Calculated properties

Q: What does HSE12s give for the Fe2PtNi(11-20) surface (R-3m) (t_film = 3.9 Å)?
A: The calculated band gap is 0.00 eV.

Task: estimate the LDA result for Nb2MoWSe8 (Pmm2) (remark: doubtful: it includes the strain energy of another functional's geometry).
Answer: formation energy -0.76 eV atom⁻¹

Task: estimate the BEEF-vdW result for a Pd_{Ni} center (11-fold site) in YNi2Zn (Pmma) (Pd doping level: 6.25%).
Answer: density of states within about 0.4 eV of the Fermi energy 0.702 states/eV per atom

Q: What does r²SCAN+SOC give for Au2AgZn4 (R-3m)?
A: The formation energy is -0.18 eV atom⁻¹.

Q: What does r2SCAN give for TiV2WN2 (Imm2)?
A: The calculated band gap is 0.00 eV.

Task: estimate the PBEsol result for La4Se3S (Pm-3m).
Answer: bulk modulus K 80 GPa

Q: What does r²SCAN+rVV10 give for CaGe3 (I4/mmm)?
A: The V/N is 20.4 Å³/atom.

Q: What does HSE06 give for the barium metatitanate(001) surface (P2_1/m) (t_film = 18.9 Å)?
A: The conduction band minimum below the vacuum level is 0.94 eV.
Experiment gives BaTiO3 (P4mm) an electron affinity of 3.82 eV.